First-principles data

Sc₃Pt₂Ga₃, (101̄0)-oriented film, roughly 12 angstroms thick, using the ordered phase's crystallographic axes, outermost platinum atoms replaced by palladium | r²SCAN (remark: doubtful) | electronic DOS in a window of about ±0.2 eV centered on the Fermi energy: 0.531 states/eV per atom
orthorhombic Ag₂Zn₄AlGaO₈ (Amm2, No. 38) | PBEsol+D3(BJ) (remark: doubtful: it includes the strain energy of another functional's geometry) | alloy formation enthalpy from the I4̄2m parent compounds AgZn₂AlO₄ and AgZn₂GaO₄: 1.351 meV/atom
monoclinic AgTeSe₄ (P2/c, No. 13), (110) slab, film 4.0 angstroms in thickness | PBEsol | E_surf: 0.1 J/m²
tetragonal Li₂InAlSe₄ (I4̄2m, No. 121), neutral vacant In site, supercell size: 40 atoms, reference: pure elements | PET-OMat-S (machine-learned potential) | energy of formation: 4.1 eV
tetragonal HfCuAl₅ (P4/mmm, No. 123), neutral Cu-on-Hf antisite defect, supercell size: 28 atoms, reference: pure elements | PET-OMAD-S (machine-learned potential) | energy of formation: 1.3 eV
rhombohedral LiGdS₂ (R3̄m, No. 166) | HSE06 | V/N: 21 A^3/atom
Ge5Se5S (Cm) | r²SCAN (remark: doubtful: it includes the strain energy of another functional's geometry) | alloy formation enthalpy from the C2/m parent compounds Ge₅Se₆ and Ge₅S₆: -0.999 meV/atom
monoclinic Hf₃Zr₂C₂N₃ (C2/m, No. 12), Ti at the Hf position (next to 3 C and 3 N), sublattice concentration 1/9 | SCAN+rVV10 | electronic DOS in a window of about ±0.4 eV centered on the Fermi energy: 0.224 states/eV per atom
monoclinic Y₂LuScO₆ (P2₁/c, No. 14) | r2SCAN+D3(BJ)-ATM (remark: doubtful) | orientationally averaged effective hole mass (harmonic average): 1.376 m_e
monoclinic VFe₂Pt₂ (C2/m, No. 12) | PBEsol (remark: doubtful) | shortest interatomic distance d_min: 2.611 Å
rhombohedral SrLa₃Rh₈ (R3m, No. 160) | optB88-vdW | electronic DOS in a window of about ±0.4 eV centered on the Fermi energy: 0.822 states/eV per atom
monoclinic copper metagermanate (C2/m, No. 12), 2D form, 1L | LDA (remark: not the ground state) | net magnetization: 0.2 μB/atom
cubic Ta₃Mo (Fm3̄m, No. 225), (110) slab, film 6.9 angstroms in thickness | r²SCAN | work function φ: 4.8 eV
MgInSnBi, (110)-oriented film, around 7 Å in thickness, indices relative to the ordered structure's axes | vdW-DF3-opt1 | electronic DOS in a window of about ±0.2 eV centered on the Fermi energy: 0.558 states/eV per atom
monoclinic YSc₃In₂N₆ (C2, No. 5), Hg at the In position (site 1 of 2), Hg doping level: 25% | r²SCAN | calculated width of the largest electronic gap close to EF: 1.593 eV | calculated ε(lowest unoccupied) − ε(highest occupied): 0.149 eV
tetragonal RhAg₃Zn₄ (P4/mmm, No. 123), (110) slab, film 8.6 angstroms in thickness | HSE06 | calculated band gap: 0.0 eV